First-principles data

| crystal | symmetry | system | method | remark | (+/−) CTL above the VBM [eV] | (+/−) CTL below the CBM [eV] |
|---|---|---|---|---|---|---|
| Ga₇BN₈ | Cm | O_N center, site 4b, x/a = 0.08, y/b = 0.28, z/c = 0.53 | r²SCAN with HSE06 band edges | further charges may be stable | 3.29 | 0.10 |
| H-LaBO₃ | P2₁/m | Hᵢ center | r²SCAN with HSE06 band edges | - | 3.24 | 3.02 |